DFT results

r²SCAN ΔSCF on r²SCAN+rVV10 geometries gives an O atom (in C11H10Co2O5; bonded to C; one of 3 alike) of the adsorbed product of the step CCTBA → CO* + C11H10Co2O5* (CCTBA dissociates at its Co-C bond) on bare monoclinic HfO2(-111) (coverage 0.76 per nm²) (remark: its lab check passed, but had no case like this; the product may have lower forms; less sure, as electrons probably drifted into a level that the hole pulls down) a core-level O 1s binding energy (from the vacuum level of the adsorbate-free surface, calibrated to one measured line) of 538.91 eV, a core-level O 1s binding-energy shift (relative to the substrate's own line) of 3.43 eV and a final-state (screening) part of the O 1s shift (relative to the substrate's own line) of 0.86 eV.
RPBE gives the (V_Co + W_Co) complex in hcp cobalt (in the lowest form on its migration path) (remark: this method missed its lab check) a relaxation volume of 1.2 Å³.